YPd<sub>2</sub>Ga [Pnma]
functional: r²SCAN
cell volume per atom: 18.2 Å³/atom